r2SCAN run on (11-20)-oriented Ga1 Hf1 Rh1 surface [P-62m] finished: surface energy γ = 2.05 J m-2
G₀W₀@r2SCAN (with r2SCAN's spin-orbit coupling added) run on Al1 As1 S1 Zn1 [Pmn21] finished: calculated min. direct gap (G0W0, incl. SOC) = 2.98 eV, calculated offset of the smallest direct gap above the band gap in G0W0 with SOC = 0.04 eV
r2SCAN run on C2 Ga1 Ti4 [Cmcm] finished: cell volume per atom = 13.0 Å³ per atom
r2SCAN+rVV10 run on Ag2HgSiTeSe3 [Cm], (010) surface finished: surface energy γ = 0.45 J m-2
r2SCAN run on K2PtAs2 [Cmcm] finished: B0 = 23 GPa
r2SCAN run on hexagonal hafnium diboride finished: crystallographic density Dx = 11.21 g cm⁻³, atomization energy per atom = 7.32 eV/atom, density of states at the Fermi level = 0.088 per eV per atom; vs lab value: density 11.2 g/cm³ (AlB2 type, X-ray density), cohesive energy 7.24 eV per atom (hexagonal, atomization energy from thermochemical data at 298 K)
HSE06 run on Ca3CrN4 [Pmn21] finished: ΔEf = -0.77 eV/atom
r2SCAN+rVV10 run on As2 Na5 Rb1 [Immm] finished: net magnetic moment μ = 0.00 μB/atom
r2SCAN run on B1 C3 Lu3 [Cmcm] finished: B0 = 131 GPa
r2SCANh run on Mg2HgS3 [Fdd2] finished: calculated energy band gap = 2.79 eV
r2SCAN run on Cs1 S8 V4 [C2] finished: crystallographic density Dx = 2.94 g cm⁻³, ΔE vs. competing phases = 11 meV/atom, atomization energy per atom = 4.49 eV/atom
r2SCAN run on Pb1 Pd4 Sb3 [Imm2] finished: cell volume per atom = 21.0 Å³ per atom
r2SCAN run on half-Heusler TiPtSn [F-43m], neutral Pt vacancy finished: net moment change per monovacancy (ΔM_vac) = 0.00 Bohr magnetons
the study of a defect (r2SCAN+rVV10, against HSE06's band edges) run on Ga1 Hg1 Sb1 Te1 [R3m], Pd in an interstitial position finished: defect formation energy for a midgap Fermi level, minimized over the allowed atomic chemical potentials = 1.45 eV
r2SCAN run on (010)-oriented Au3 Sr2 Zn5 surface [Ibam] (remark: perhaps lowered by a distortion) finished: surface energy γ = 0.79 J m-2
r2SCAN+rVV10 run on (201)-oriented As1 La1 Pt3 surface [P4/nmm] finished: surface energy γ = 1.20 J m-2